Computed values

[HSE] Mo₆ScMg₂BiO₂₄ (Pc): calculated smallest valence-to-conduction band separation at the same k-point = 3.23 eV
[HSE] CuLi₃O₂ (Ibam): calculated smallest valence-to-conduction band separation at the same k-point = 3.14 eV
[r²SCAN+U+rVV10] CoSeO₃·H₂O (P2₁/c): calculated smallest valence-to-conduction band separation at the same k-point = 3.55 eV
[HSE] RbGa3O5 (R-3c): calculated smallest valence-to-conduction band separation at the same k-point = 4.62 eV, calculated band gap including spin-orbit coupling = 4.59 eV
[HSE] Ga₇Zn₁₈Mg₈Li₇O₄₀ (P1): calculated smallest valence-to-conduction band separation at the same k-point = 3.34 eV
[r²SCAN+rVV10] In₂CsSbTe₂ (P-4m2): calculated smallest valence-to-conduction band separation at the same k-point = 0.74 eV
[HSE] W₂SiS₆ (P2): calculated smallest valence-to-conduction band separation at the same k-point = 2.34 eV
[HSE] BeAg₂SiO₄ (Pc): calculated smallest valence-to-conduction band separation at the same k-point = 2.82 eV, calculated band gap including spin-orbit coupling = 2.57 eV
[HSE] LaOCl (R-3m): calculated smallest valence-to-conduction band separation at the same k-point = 5.50 eV
[HSE] ZnAlPS (Pna21): calculated smallest valence-to-conduction band separation at the same k-point = 3.58 eV
[HSE] ordered Hf₀.₂₅Zr₀.₇₅O₂ (I-42m): calculated smallest valence-to-conduction band separation at the same k-point = 5.88 eV
[HSE] Al₂Ga₃Sc₄La₆BO₂₄ (I-4): calculated smallest valence-to-conduction band separation at the same k-point = 4.64 eV, calculated band gap including spin-orbit coupling = 4.61 eV, ρ_calc = 5.44 g/cm3, energy relative to competing phases = 48 meV/atom
[HSE] beta-CrPO₄: calculated smallest valence-to-conduction band separation at the same k-point = 4.40 eV
[HSE] Si2(CN2)N2 (Aea2): calculated smallest valence-to-conduction band separation at the same k-point = 5.86 eV, ρ_calc = 2.23 g/cm3, energy relative to competing phases = 99 meV/atom
[HSEsol] PbCs₂O₃ (Cmcm): calculated smallest valence-to-conduction band separation at the same k-point = 3.03 eV, calculated band gap including spin-orbit coupling = 3.02 eV, ρ_calc = 6.67 g/cm3, energy relative to competing phases = -52 meV/atom
[HSE] InNiTa (F-43m): calculated smallest valence-to-conduction band separation at the same k-point = 0.36 eV, calculated band gap including spin-orbit coupling = 0.10 eV